First-principles data

- Ga2AlAs2Sb in P3m1: PBE+D3(BJ) atomic volume 24.9 Å³ per atom
- NiGaZn$_2$ in P4/mmm, tetragonal, (001) plane strained biaxially by +0.5%: PET-OMAD-S (machine-learned potential) atomic volume 13.7 Å³ per atom